Crystal & Symmetry & Case & Theory & Remark & Result \\
\hline
gaseous TaF(OH)4 & - & - & PBE0-D3(BJ) & - & Ta-F bond length (central atom to ligand) 1.933 Å; r_min(Ta–O), centre to ligand 1.861 Å; longest Ta-O bond length, centre to ligand 1.902 Å; IAO atomic charge at the Ta centre 1.98 e; central-atom Ta charge from Bader charge analysis 3.10 e \\
electron-induced dipolar dissociation of gaseous CF3Br into Br⁻ and CF3⁺ & - & - & r2SCAN-D4//ωB97X-D3(BJ) & not checked against measurements & thermodynamic energy threshold E_thr at 0 K 8.70 eV \\
formation of H2O and SiH2(OH)(GeH3) from H2O2 and SiH3(GeH3) in aqueous solution & - & undissociated species, c = 1 mol/L, pure H2O as implicit solvent only & ωB97M-V/SMD//B3LYP-D4 & checked against only a few measurements & free-energy change ΔG from reactants to products at 25 °C -407.2 kJ mol⁻¹; Eel(products) − Eel(reactants) -424.7 kJ mol⁻¹ \\
ScRu3C & Pm-3m & - & r2SCAN + Boltzmann transport & this method missed its lab check & electron mean free path λ at 295 K, from the ρλ product and the phonon-limited resistivity 10.1 nm; current-weighted mean electron scattering length λ_mfp at 295 K 12.3 nm \\
AlN glass & - & reaction Al-N + HCl → Al-Cl + H-N of one molecule with one Al-N bond, at one 1.9 Å bond picked as typical, with the attacked Al bonded to 4 N, and the leaving N to 4 Al at angles of 112°, 116° and 121° to the bond, before the molecule comes & r2SCAN+rVV10 & a learned potential made the glass & Bader charge on Al at the site of attack 2.41 e; Bader charge q(N) of the leaving atom -2.40 e \\
low-density a-InGaZnO4 (ρ = 5.24 g/cm³) & - & O atom (bonded to 1 Ga and 2 Zn; 3.36 Å from the defect) at an O vacancy holding two H (charge +2; as one H on metal and a hydroxyl; the missing O was bonded to 2 Ga and 1 Zn; nearest metals Ga at 1.7 Å, Ga at 1.9 Å, In at 4.0 Å, Ga at 4.0 Å and Zn at 4.2 Å) & LAK on r2SCAN geometries & such values missed their lab check; a learned potential made the glass & oxygen-17 quadrupolar coupling C_Q 3.91 MHz \\
otherwise H-covered Ge(001)-2×1 & - & reaction H2S(g) → SH* + H* (dissociative adsorption) at the two atoms of one dimer (bare Ge and bare Ge), 2.56 nm² cell & r2SCAN+rVV10 & not checked against measurements & adsorption energy before reaction (negative if bound) -0.67 eV; E(product) − E(separated reactants) -1.88 eV \\
Ag & Fm-3m & interstitial O & DFT-r2SCAN & not checked against measurements & site energy of O relative to its most favourable site, E_f − E_f,min 0.00 eV \\
gaseous GaH3(NMe3) & - & name: trihydrido(trimethylamine)gallium & ωB97M-V//ωB97X-D3(BJ) & not checked against measurements; the ion is at best metastable; a dipole-bound anion wouldn't show in this basis & AEA to a weakly bound anionic complex of fragments -0.64 eV \\
Al2Lu & Fd-3m, No. 227 & stoichiometric composition & RPBE + transition-state theory with r2SCAN vibrations & the same calculation in r2SCAN missed its lab check on diffusion in compounds; a lower path may exist & local Arrhenius slope −kB ∂ln D/∂(1/T) at 300 °C for net-transport, non-tracer D of whole formula units 2.49 eV; lg(D/(cm²/s)) for net, non-tracer transport of entire formula units, T = 100 °C -35.1; lg(D/(cm²/s)) for net, non-tracer transport of entire formula units, T = 300 °C -23.3; lg(D/(cm²/s)) for net, non-tracer transport of entire formula units, T = 400 °C -20.1 \\
ZrCo2Si2 & I4/mmm, No. 139 & Fuchs–Sondheimer p = 0, no grain-boundary scattering, averaged over orientations & r2SCAN + spin-orbit coupling + a Boltzmann size-effect model & not checked against measurements; its bulk resistivity comes from a calculation that missed its lab check & 295 K resistivity of a 5 nm-thick film 28.3 micro-ohm cm; 295 K resistivity of a 10 nm-thick film 21.4 micro-ohm cm; 295 K resistivity of a 20 nm-thick film 17.6 micro-ohm cm; 295 K resistivity of a 50 nm-thick film 15.4 micro-ohm cm \\
non-crystalline In–Ga–Zn oxide with [In]:[Ga]:[Zn] = 2:2:1 & - & Ga atom (bonded to 4 O at 1.80 to 1.88 Å) (the higher in coupling of 2 such), defect-free, melt-quenched sample 6 & r2SCAN with semicore states & such values missed their lab check; a learned potential made the glass & ⁷¹Ga quadrupolar coupling constant C_Q 20.6 MHz \\